DFT results

crystal & space group & theory & result \\
\hline
MgV$_{2}$O$_{4}$ & I4$_{1}$/amd & r2SCAN & formation energy -2.77 eV per atom \\
YRh$_{3}$B$_{2}$ & P6/mmm & r2SCAN & bulk modulus 226 GPa \\